When Fe6Co (C2/m) is calculated with r2SCAN, the ρλ product along the least favorable axis is 11.2 ×10⁻¹⁶ Ω m² and the transport spin polarization P_t is 61 %.
We ran r2SCAN on Sr2Mg6Al3 (P-62m) and found that its ρλ product along the least favorable axis is 31.0 ×10⁻¹⁶ Ω m².
When DyIr3B2 (P6/mmm) is calculated with r2SCAN, the ρλ product along the least favorable axis is 25.6 ×10⁻¹⁶ Ω m².
We ran r2SCAN on YNi4Rh (Cmmm) and found that its ρλ product along the least favorable axis is 12.7 ×10⁻¹⁶ Ω m² and its transport spin polarization P_t is -2 %.
We ran r2SCAN on FePtAu2 (P4mm) and found that its ρλ product along the least favorable axis is 13.6 ×10⁻¹⁶ Ω m² and its transport spin polarization P_t is 48 %.
When Ca2Cu3Ge5 (Ibam) is calculated with r2SCAN, the ρλ product along the least favorable axis is 40.7 ×10⁻¹⁶ Ω m².
When Ca2In5Sn5 (P-1) is calculated with r2SCAN, the ρλ product along the least favorable axis is 23.1 ×10⁻¹⁶ Ω m².
When CaPd5Sn3 (Cmcm) is calculated with r2SCAN, the ρλ product along the least favorable axis is 28.6 ×10⁻¹⁶ Ω m².